Simulation summary

DFT-PBEsol gives trigonal V<sub>3</sub>Si<sub>5</sub>C<sub>8</sub> (space group P3m1) (with the lattice vectors of Nb<sub>3</sub>Si<sub>5</sub>C<sub>8</sub>) (remark: doubtful: the cells may be in different spin or electronic states, so their differences needn't come from the stated change) a magnetization M of 0.05 μ_B/atom. DFT (LDA) predicts that tetragonal PtCo<sub>2</sub>CrN (space group P4/mmm) has a magnetization M of 0.30 μ_B/atom. DFT-HSE06 predicts that tetragonal ZnPd<sub>4</sub>Co (space group P4/mmm) (at 6 GPa) has a magnetization M of 0.48 μ_B/atom. r2SCAN+SOC gives cubic FeLiNa<sub>2</sub>H<sub>6</sub> (space group Fm-3m) a magnetization M of 0.10 μ_B/atom. DFT (LDA) predicts that cubic trimanganese silicide (Mn<sub>3</sub>Si) (space group Fm-3m) (-0.5% uniaxial strain parallel to [111]) has a magnetization M of 0.36 μ_B/atom. DFT-HSE06 predicts that Sr2Ag2CoO2Se2 (space group I4/mmm) has a magnetization M of 0.33 μ_B/atom. DFT-HSE06 predicts that NiOBr (space group Pmmn) (on the lattice of TiOBr) has a magnetization M of 0.33 μ_B/atom. GAM predicts that trigonal Eu<sub>2</sub>H<sub>3</sub>Cl (space group P-3m1) (+2.4% biaxial strain in (0001), no Poisson relaxation) has a magnetization M of 2.33 μ_B/atom. SCAN gives cubic Fe<sub>4</sub>MnV (space group F-43m) (with the lattice vectors of VMoFe<sub>4</sub>) (remark: doubtful) a magnetization M of 1.91 μ_B/atom. DFT-r2SCAN predicts that orthorhombic Co<sub>4</sub>Fe<sub>2</sub>Si<sub>3</sub>Ge (space group Pmm2) (+2% [001] uniaxial strain, lateral dimensions fixed) has a magnetization M of 0.63 μ_B/atom. rMS-RPBEl gives trigonal VHfSe<sub>2</sub>Te<sub>2</sub> (space group P3m1) (at 1.5 GPa) a magnetization M of 0.21 μ_B/atom. DFT-HSE06 gives EuI2 (space group Pnma) a magnetization M of 2.33 μ_B/atom.